DFT results

(11-20)-oriented LaSe5Y4 surface in R-3m, #166, slab thickness = 8.1 Å by TM → electron work function 2.88 eV
Mo2S8TaV in Pmm2, #25, neutral Mo vacancy (Vac_Mo) (site 2 of 2), simulation box of 24 atoms by HSE06+D3(BJ) (remark: doubtful: the cell, or its vacuum, may be too small for this result) → electronic DOS in a window of about ±0.4 eV centered on the Fermi energy 0.224 states/eV per atom
IrSi2Y2 in P4/mbm, #127 by r2SCAN meta-GGA → electronic DOS in a window of about ±0.2 eV centered on the Fermi energy 0.469 states/eV per atom
(1 0 0)-oriented Co3NiPt4 surface in I4/mmm, #139, slab thickness = 3.8 Å by HISS → electronic DOS in a window of about ±0.2 eV centered on the Fermi energy 0.265 states/eV per atom, electron spin polarization in an energy window around EF -40.61 %, highest spin moment of any atom 2.717 μ_B
Ni11SiY in C2/m, #12, neutral antisite Si on the Ni sublattice (Si_Ni) (next to 8 Ni and 2 Si), 26 atoms per supercell, pure elements as reference by HSE06 hybrid DFT (remark: doubtful: it includes the strain energy of another functional's geometry) → E_form -0.70 eV
BiPd4Pt4 in I4/mmm, #139, neutral Pd vacancy (V_Pd), simulation box of 27 atoms by r²SCAN+SOC → electronic DOS in a window of about ±0.4 eV centered on the Fermi energy 0.896 states/eV per atom
Mo2S5TeW in Cm, #8, 2D form, 1L by r²SCAN+D3(BJ) (remark: doubtful) → mh* (harmonic average over directions) 3.148 m₀
BaTiO3 in C2/m by HSE06 hybrid DFT → length of lattice vector a 14.10 Å, lattice parameter b 3.833 Å, c-axis length 6.674 Å, density 4.695 g/cm3, average nearest-neighbor distance ⟨dNN⟩ 1.991 Å, cell angle beta (conventional cell) 113.8 degrees; vs lab value: BaTiO3 (P4mm): density 6.02 g/cm³ (300 K)
H3NaO2 in Pbca, #61, neutral H vacancy (V_H) (site 3 of 3), simulation box of 48 atoms by r²SCAN+D3(BJ) → computed largest energy gap near the Fermi level 3.182 eV, computed E_gap (HOMO-LUMO) 1.631 eV
Ba3S5SnSr in Cm, #8 by DFT-LDA (remark: doubtful) → mh* (harmonic average over directions) 0.428 m₀
(1 0 0)-oriented AuBaGa2Mg surface in Imm2, #44, slab thickness = 8.9 Å by PET-OMAD-S (machine-learned potential) → surface formation energy 0.75 J/m^2
O10SnTi2Zn2Zr in Cm, #8 by r²SCANh → computed band-gap energy 4.02 eV
BiSSbSeTe in Pm, #6 by rev-vdW-DF2 → formation energy from the elements -0.30 eV per atom
Al3Ge2PtY3 in P-62m, #189 by HSE06 hybrid DFT → electronic DOS in a window of about ±0.4 eV centered on the Fermi energy 0.334 states/eV per atom
AlMg6Zn in P-6m2, #187, neutral antisite Al on the Zn sublattice (Al_Zn), simulation box of 48 atoms by r2SCAN meta-GGA → average outward breathing displacement of the defect's nearest neighbours 0.019 Å, largest host-atom relaxation distance 0.022 Å
(0 1 0)-oriented FrO4Rb surface in C2/m, #12, slab thickness = 8.5 Å by GGA-PBEsol → electronic DOS in a window of about ±0.2 eV centered on the Fermi energy 1.839 states/eV per atom
BaZnAl3, (100) film, about 13 Å thick, with Ga for the outermost Zn by r2SCAN meta-GGA → electronic DOS in a window of about ±0.2 eV centered on the Fermi energy 0.390 states/eV per atom
CsMoO3 in P21/m, #11 by PBEsol+SOC → highest spin moment of any atom 0.861 μ_B, maximum absolute m_orb over all atomic sites 0.027 μ_B
V5W4Cr in P4/mmm, (101) surface, 11.8 Å film by optPBE-vdW → electron work function 4.11 eV
CoMn2O6 in C2/m, #12, 2D form, 1L by HSE06+D3(BJ) (remark: not the ground state) → CBM depth below vacuum 6.73 eV
Co4MoTi5 in P4/mmm, #123, neutral Ti vacancy (V_Ti) (site 1 of 3), 40 atoms per supercell, pure elements as reference by GGA-PBEsol → E_form 2.53 eV
Zr6GaBi2 in P-62m, (10-10) surface, 6.6 Å film by HSE06 hybrid DFT (remark: doubtful: it includes the strain energy of another functional's geometry) → surface formation energy 1.50 J/m^2
ordered Ba0.5Sr0.25Ca0.25 in F-43m, #216, neutral antisite Ba on the Sr sublattice (Ba_Sr), simulation box of 32 atoms by r²SCAN+SOC → electronic DOS in a window of about ±0.4 eV centered on the Fermi energy 1.399 states/eV per atom
(1 1 1)-oriented Br6Cs2Mn surface in Fm-3m, #225, slab thickness = 12.2 Å by PBEsol+DMFT → computed band-gap energy 1.28 eV